Simulation summary

Calculations on the transition state in the aqueous oxidation of the Ge-H bond of GeH(SiH3)2-H (a cluster model of SiGe) by H2O2 with HCl (3 further explicit waters, etchant at 1 mol/L, its parts already together, one-step oxidation; at this point: Ge-O forms, H-O forms, Ge-H breaks and O-O breaks) with B3LYP-D4/C-PCM yield a Ge-H distance (bond to the leaving group) of 1.625 Å, a magnitude of the imaginary frequency of 798 cm-1, a Ge-O distance (forming bond) of 3.036 Å and an angle between the forming bond and the bond to the leaving group of 9 degrees.
Calculations on the transition state of the gas-phase ligand exchange GeH4 + BCl3 → GeH3Cl + BHCl2 (singlet path) with ωB97X-D3(BJ) yield a Ge-H distance (breaking bond) of 1.83 Å, a Ge-H Mayer bond order (breaking bond) of 0.35, a B-Cl distance (breaking bond) of 1.92 Å, a B-Cl Mayer bond order (breaking bond) of 0.88, a Ge-Cl distance (forming bond) of 2.53 Å and a Ge-Cl Mayer bond order (forming bond) of 0.41.
With ωB97X-D3(BJ), we obtain for the gas-phase oxidative addition Rh(Me-amd)(CO)2 + GeH4 → RhH(Me-amd)(GeH3)(CO)2 (Me-amd: N,N'-dimethylacetamidinate) a Ge-H distance (broken bond, in the product) of 2.66 Å, a Ge-H Mayer bond order (broken bond, in the product) of 0.05, a Rh-Ge distance (new bond in the product) of 2.41 Å, a Rh-Ge Mayer bond order (new bond in the product) of 0.80, a Rh-H distance (new bond in the product) of 1.56 Å and a Rh-H Mayer bond order (new bond in the product) of 0.85.
With B3LYP-D4/C-PCM, we obtain for the transition state in the aqueous cleavage of the Ge-H bond of GeH3-H by water (helped by NH3) (3 further explicit waters, etchant at 1 mol/L, direct path with no adduct; at this point: Ge-O forms, Ge-H breaks and H transfer) a Ge-H distance (bond to the leaving group) of 1.950 Å, a magnitude of the imaginary frequency of 1155 cm-1, a Ge-O distance (forming bond) of 1.975 Å and an angle between the forming bond and the bond to the leaving group of 178 degrees.
With ωB97X-D3(BJ), we obtain for the transition structure for PtH(GeH3)(CH3)2(CO)2 formation from Pt(CH3)2(CO)2 and GeH4 by gas-phase oxidative addition (via the spin-singlet route) a Ge-H distance (breaking bond) of 1.76 Å, a Ge-H Mayer bond order (breaking bond) of 0.62, a Pt-Ge distance (forming bond) of 2.61 Å, a Pt-Ge Mayer bond order (forming bond) of 0.40, a Pt-H distance (forming bond) of 1.74 Å and a Pt-H Mayer bond order (forming bond) of 0.33.
With B3LYP-D4/C-PCM, we obtain for the first transition state in the aqueous cleavage of the Ge-H bond of Ge(SiH3)3-H (a cluster model of SiGe) by NH2O⁻ (3 further explicit waters, etchant at 1 mol/L, associative path; at this point: Ge-O forms) a Ge-H distance (bond to the leaving group) of 1.545 Å, a magnitude of the imaginary frequency of 52 cm-1, a Ge-O distance (forming bond) of 2.586 Å and an angle between the forming bond and the bond to the leaving group of 74 degrees.
With B3LYP-D4/C-PCM, we obtain for the transition state in the aqueous cleavage of the Ge-H bond of Ge(SiH3)3-H (a cluster model of SiGe) by water (helped by H3PO4) (3 further explicit waters, etchant at 1 mol/L, direct path with no adduct; at this point: Ge-O forms, Ge-H breaks and H transfer) a Ge-H distance (bond to the leaving group) of 1.884 Å, a magnitude of the imaginary frequency of 558 cm-1, a Ge-O distance (forming bond) of 2.319 Å and an angle between the forming bond and the bond to the leaving group of 176 degrees.
With ωB97X-D3(BJ), we obtain for the entrance-channel complex of the gas-phase NiCl2 + GeH4 → NiH(GeH3)Cl2 oxidative addition (triplet multiplicity) a Ge-H distance (bond that the reaction breaks) of 1.59 Å, a Ge-H Mayer bond order (bond that the reaction breaks) of 0.67, a Ni-Ge distance (bond that the reaction forms) of 2.78 Å, a Ni-Ge Mayer bond order (bond that the reaction forms) of 0.25, a Ni-H distance (bond that the reaction forms) of 1.78 Å and a Ni-H Mayer bond order (bond that the reaction forms) of 0.30.
Calculations on the intermediate in the aqueous cleavage of the Ge-H bond of GeH2(SiH3)-H (a cluster model of SiGe) by OH⁻ with N(CH3)4⁺ (3 further explicit waters, etchant at 1 mol/L, its parts already together, direct path with no adduct; at this point: with the bond broken and a new group on the center) with B3LYP-D4/C-PCM yield a Ge-H distance (bond to the leaving group) of 3.504 Å, a Ge-O distance (new bond) of 1.823 Å and an angle between the new bond and the bond to the leaving group of 39 degrees.